First-principles data

r2SCAN meta-GGA run on Ag3In5 (Pmmm) finished: ΔH_f = 0.03 eV/atom
HISS run on Cl5Na2Ni (I4mm) (remark: doubtful: it relaxed to a cell whose proportions differ from the given one's by over 8%) finished: V/N = 28.4 Å³/atom
DD-PBE0 run on C6Cl6 (P2_1/c), biaxially strained by -0.5% in the (100) plane finished: calculated smallest valence-to-conduction band gap at the same k-point = 6.089 eV
DFT (PBEsol) run on HgZn4SeTe4 (Cm), at 4.5 GPa finished: V/N = 25.9 Å³/atom